DFT results

Be4SiGe3P2Sb2As4 (P1)
functional: B1WC
remark: doubtful: it includes the strain energy of another functional's geometry
mixing energy relative to Be2Ge2PSbAs2 and Be2Si2PSbAs2 in the P1 structure: 0.164 meV per atom